Computed values

HgSi$_{29}$N$_{40}$ (Pm) | DFT (r2SCAN) | mass density 3.52 g/cm^3 | decomposition energy (negative if stable) 105 meV per atom | cohesive energy per atom 5.81 eV per atom
Mo$_{7}$Cr$_{8}$BiF$_{48}$ (R$\bar{3}$) | r²SCAN+U (remark: the magnetic order is undecided) | maximum local magnetic moment 2.38 μ_B | μ$_{0M}$ 0.04 T | ferromagnetic stabilization energy relative to the lowest competing magnetic order -8 meV per magnetic atom
Ga2AlAsSe3 (Cm), (201) surface | DFT (r2SCAN) (remark: may be polar) | surface formation energy 0.53 J/m^2
Hf$_{4}$ZnN$_{3}$ (P6$_{3}$/mmc) | DFT (PBEsol) | heat of formation -1.46 eV per atom
ordered Cd$_{0.2}$Zn$_{0.8}$S (P3m1) | DFT (r2SCAN) | shear modulus of elasticity 30 GPa | elastic modulus (E) 78 GPa
RuNbP (Pnma) | r²SCAN+rVV10 | Wulff shape elongation 1.01 | equilibrium morphology flatness 1.02 | fractional area of the dominant set of symmetry-equivalent faces on the Wulff polyhedron 36 % | weighted surface energy of the Wulff shape 2.592 J/m^2 | formation energy at a particle size of 5 nm -0.656 eV per atom | Wulff crystal sphericity 0.94
Er$_{3}$TlTe$_{2}$ (C2/m) | r²SCAN+rVV10 | bulk modulus 61 GPa
CsPt2Te3 (R-3m) | r²SCAN+rVV10 | average volume per atom 32.5 Å³ per atom
V$_{8}$AgCa$_{7}$O$_{16}$ (C2) | hybrid DFT (HSE06) (remark: the magnetic order is undecided) | maximum local magnetic moment 2.24 μ_B | μ$_{0M}$ 0.03 T | ferromagnetic stabilization energy relative to the lowest competing magnetic order -113 meV per magnetic atom
Bi$_{2}$Ag$_{2}$Ca (P4/nmm) | DFT (r2SCAN) | average volume per atom 27.5 Å³ per atom
AlCo$_{4}$Fe (P3m1) | r²SCAN+rVV10 | shear modulus of elasticity 110 GPa | elastic modulus (E) 276 GPa
Cu$_{4}$Zr$_{3}$Ge$_{4}$ (Immm) | DFT (r2SCAN) | magnetization M 0.00 Bohr magnetons per atom
Ni$_{4}$HfP$_{2}$ (P4$_{2}$/mnm), spin-paired calculation | DFT (r2SCAN) | average volume per atom 11.9 Å³ per atom
CeAg2Si2 (I4/mmm), (110) surface | DFT (r2SCAN) | surface formation energy 1.36 J/m^2
Sc8As3Se4 (C2/m), neutral Se vacancy | DFT (r2SCAN) | change in net magnetic moment per vacancy 0.00 μ_B
Y5Mo2O12 (C2/m) | DFT (r2SCAN) (remark: the magnetic order is undecided) | maximum local magnetic moment 0.20 μ_B | μ$_{0M}$ 0.05 T | ferromagnetic stabilization energy relative to the lowest competing magnetic order 0.0 meV per magnetic atom